First-principles data

| formula | space group | theory | remark | theoretical E$_{onset}$ − E$_{g}$ [eV] | threshold energy for direct absorption of 10 per micrometer [eV] | coefficient of direct absorption for 589 nm light [per μm] | ideal PCE at 0.5 μm absorber thickness (direct transitions only) [%] |
|---|---|---|---|---|---|---|---|
| La3EuO4Cl4 | Pmm2 | r2SCAN shifted to the HSE06 gap | - | 0.03 | 2.95 | 0.00 | 7.8 |
| Li$_{4}$ReO$_{5}$ | P$\bar{1}$ | r2SCAN shifted to the HSE06 gap | - | 0.13 | 1.91 | 12 | 17.8 |
| K2MnTiS4 | Fddd | r2SCAN+rVV10 shifted to the HSE06 gap | - | 0.51 | 3.53 | 0.00 | 7.0 |
| LaBi2O4F | P4/mmm | r2SCAN shifted to the HSE06 gap | - | 0.47 | 3.99 | 0.00 | 9.3 |
| C$_{10}$H$_{7}$ClN$_{2}$O$_{2}$ | P2$_{1}$ | r2SCAN+rVV10 shifted to the HSE06 gap | - | 0.26 | 2.25 | 0.00 | 14.3 |
| NaLiHgTe$_{2}$ | C2/m | r2SCAN+rVV10 shifted to the HSE06 gap | - | 0.37 | 2.18 | 7.6 | 23.1 |
| Ti$_{3}$Pt$_{4}$Sb$_{4}$ | I$\bar{4}$2m | r2SCAN shifted to the HSE06 gap | - | 0.51 | 2.19 | 4.8 | 16.9 |
| Ga2TeSeS | Cc | r2SCAN+rVV10 shifted to the HSE06 gap | - | 0.12 | 3.20 | 0.00 | 8.8 |
| Sr$_{2}$YAg$_{5}$S$_{6}$ | C2/m | r2SCAN shifted to the HSE06 gap | - | 0.08 | 3.19 | 0.00 | 13.5 |
| CaCuF$_{6}$ | P$\bar{1}$ | r2SCAN shifted to the HSE06 gap | - | 0.07 | 2.77 | 0.00 | 11.2 |
| Rb$_{3}$Ag$_{2}$HP$_{4}$O$_{14}$ | P$\bar{1}$ | r2SCAN shifted to the HSE06 gap | - | 0.00 | 2.45 | 0.00 | 10.2 |
| CsCuSnF$_{6}$ | P312 | r2SCAN shifted to the HSE06 gap | - | 0.40 | 7.77 | 0.00 | 8.8 |
| NbSb$_{3}$(PO$_{4}$)$_{6}$ | R3 | r2SCAN shifted to the HSE06 gap | - | 0.41 | 3.18 | 0.00 | 3.6 |
| Tl$_{2}$LaAcSe$_{4}$ | P2/m | r2SCAN+rVV10 shifted to the HSE06 gap | - | 0.76 | 3.58 | 0.00 | 5.0 |
| Rb$_{4}$PoSe | P4/mmm | r2SCAN shifted to the HSE06 gap with spin–orbit coupling | - | 0.27 | 2.99 | 1.3 | 21.0 |
| TlPrP$_{2}$Se$_{6}$ | P2$_{1}$/c | r2SCAN+rVV10 shifted to the HSE06 gap | 4f levels left out | 0.21 | 3.02 | 0.00 | 8.1 |